DFT results

ordered InP0.8Sb0.2 (I-4m2), +2% uniaxial strain along [100], other dimensions held / PBEsol / calculated E_gap 0.0 eV
TiSbI (P3m1), at 1 GPa / r²SCAN+rVV10 / calculated E_gap 0.2 eV
Hf2GeSiO8 (C2) / HSE06@PBE / calculated E_gap 6.3 eV
Rb3TaNb2O9 (Cm), on the lattice of K3TaNb2O9 / r2SCAN / calculated E_gap 2.3 eV
SiC (silicon carbide) (P3m1), -1.2% biaxial strain in the (10-10) plane / GW (G0W0 from PBEsol) / calculated E_gap 2.5 eV; vs lab value: unstrained SiC (6H): band gap = 3.0 eV (approximate value)
Nd2S2Te (P-3m1) / HSEsol / calculated E_gap 2.0 eV
CoSr2LiN2 (P4_2/mnm), spins alternating (001) planes / LDA (remark: doubtful: the gap is so narrow that the bands may be crossed or inverted) / calculated E_gap 0.1 eV
VN (vanadium mononitride) (Fm-3m), on the lattice of NbN / SCAN / calculated E_gap 0.0 eV; vs lab value: unstrained VN (NaCl type, Fm-3m): band gap = 0 eV (a metal, no gap)